Simulation summary

According to r²SCAN+U, tetragonal SrAcVO4 in I4mm has an electron occupation of the 6d subshell per actinium atom of 1.1, a centroid of the occupied Ac 6d PDOS (E_VBM = 0) of -3.93 eV, an electron occupation of the 5f subshell per actinium atom of 0.4, a centroid of the occupied Ac 5f PDOS (E_VBM = 0) of -3.42 eV, an electron occupation of the 3d subshell per vanadium atom of 3.1 and a centroid of the occupied V 3d PDOS (E_VBM = 0) of -2.34 eV.
According to r2SCAN meta-GGA, TaPd12Au3 in P4/mmm has an electron occupation of the 5d subshell per tantalum atom of 3.6, a centre of gravity of the occupied Ta 5d states with respect to the Fermi energy of -3.49 eV, an electron occupation of the 4d subshell per palladium atom of 9.3, a centre of gravity of the occupied Pd 4d states with respect to the Fermi energy of -2.57 eV, an electron occupation of the 5d subshell per gold atom of 9.7 and a centre of gravity of the occupied Au 5d states with respect to the Fermi energy of -3.97 eV.
At the r²SCAN+rVV10 level, triclinic C7H14Ag2N4S2 in P-1 shows an electron occupation of the 4d subshell per silver atom of 9.8, a centroid of the occupied Ag 4d PDOS (E_VBM = 0) of -2.58 eV, an electron occupation of the 2p subshell per carbon atom of 2.7, a centroid of the occupied C 2p PDOS (E_VBM = 0) of -5.23 eV, an electron occupation of the 2p subshell per nitrogen atom of 3.9 and a centroid of the occupied N 2p PDOS (E_VBM = 0) of -5.13 eV.
According to r²SCAN+rVV10, monoclinic TlSb(CO3)2 in C2/c has an electron occupation of the 6s subshell per thallium atom of 1.9, a centroid of the occupied Tl 6s PDOS (E_VBM = 0) of -2.61 eV, an electron occupation of the 6p subshell per thallium atom of 0.5, a centroid of the occupied Tl 6p PDOS (E_VBM = 0) of -3.51 eV, an electron occupation of the 5s subshell per antimony atom of 1.7 and a centroid of the occupied Sb 5s PDOS (E_VBM = 0) of -6.10 eV.
According to r²SCAN+rVV10, orthorhombic C8H4N4O2Pb in C2221 has an electron occupation of the 6s subshell per lead atom of 1.9, a centroid of the occupied Pb 6s PDOS (E_VBM = 0) of -5.00 eV, an electron occupation of the 6p subshell per lead atom of 1.0, a centroid of the occupied Pb 6p PDOS (E_VBM = 0) of -2.97 eV, an electron occupation of the 2p subshell per carbon atom of 2.7 and a centroid of the occupied C 2p PDOS (E_VBM = 0) of -4.64 eV.
At the r2SCAN meta-GGA level, CrMn2Ir in P4/mmm shows an electron occupation of the 3d subshell per chromium atom of 5.0, a centre of gravity of the occupied Cr 3d states with respect to the Fermi energy of -2.66 eV, an electron occupation of the 3d subshell per manganese atom of 5.5, a centre of gravity of the occupied Mn 3d states with respect to the Fermi energy of -3.16 eV, an electron occupation of the 5d subshell per iridium atom of 8.2 and a centre of gravity of the occupied Ir 5d states with respect to the Fermi energy of -3.18 eV.
According to r²SCAN+rVV10, trigonal Ta2NbTe4Se2 in P3m1 has an electron occupation of the 5d subshell per tantalum atom of 4.1, a centre of gravity of the occupied Ta 5d states with respect to the Fermi energy of -2.37 eV, an electron occupation of the 4d subshell per niobium atom of 4.0, a centre of gravity of the occupied Nb 4d states with respect to the Fermi energy of -2.92 eV, an electron occupation of the 5s subshell per tellurium atom of 1.8 and a centre of gravity of the occupied Te 5s states with respect to the Fermi energy of -11.14 eV.
At the r2SCAN meta-GGA level, hexagonal BaPt3Au2 in P6/mmm shows an electron occupation of the 5p subshell per barium atom of 6.0, a centre of gravity of the occupied Ba 5p states with respect to the Fermi energy of -12.97 eV, an electron occupation of the 5d subshell per platinum atom of 9.2, a centre of gravity of the occupied Pt 5d states with respect to the Fermi energy of -2.58 eV, an electron occupation of the 5d subshell per gold atom of 9.7 and a centre of gravity of the occupied Au 5d states with respect to the Fermi energy of -4.33 eV.
At the r2SCAN meta-GGA level, trigonal BaLaPd2Ga2 in P-3m1 shows an electron occupation of the 5p subshell per barium atom of 5.9, a centre of gravity of the occupied Ba 5p states with respect to the Fermi energy of -13.82 eV, an electron occupation of the 5d subshell per lanthanum atom of 2.1, a centre of gravity of the occupied La 5d states with respect to the Fermi energy of -2.48 eV, an electron occupation of the 4f subshell per lanthanum atom of 0.2 and a centre of gravity of the occupied La 4f states with respect to the Fermi energy of -1.93 eV.
At the r²SCAN+rVV10 level, monoclinic RbThTe2Cl in P21/m shows an electron occupation of the 4p subshell per rubidium atom of 6.0, a centroid of the occupied Rb 4p PDOS (E_VBM = 0) of -10.43 eV, an electron occupation of the 6d subshell per thorium atom of 2.3, an electron occupation of the 5f subshell per thorium atom of 0.6, a centroid of the occupied Th 5f PDOS (E_VBM = 0) of -0.97 eV and an electron occupation of the 5s subshell per tellurium atom of 1.7.
According to r2SCAN meta-GGA, Li3GaN2 in Ia-3 has an electron occupation of the 4s subshell per gallium atom of 0.8, a centroid of the occupied Ga 4s PDOS (E_VBM = 0) of -7.72 eV, an electron occupation of the 4p subshell per gallium atom of 1.1, a centroid of the occupied Ga 4p PDOS (E_VBM = 0) of -3.12 eV, an electron occupation of the 2p subshell per nitrogen atom of 4.6 and a centroid of the occupied N 2p PDOS (E_VBM = 0) of -1.89 eV.
At the r2SCAN meta-GGA level, rhombohedral Tm2H4S in R-3m shows an electron occupation of the 5d subshell per thulium atom of 2.0, a centroid of the occupied Tm 5d PDOS (E_VBM = 0) of -4.37 eV, an electron occupation of the 1s subshell per hydrogen atom of 1.2, a centroid of the occupied H 1s PDOS (E_VBM = 0) of -4.54 eV, an electron occupation of the 3p subshell per sulfur atom of 4.7 and a centroid of the occupied S 3p PDOS (E_VBM = 0) of -3.92 eV.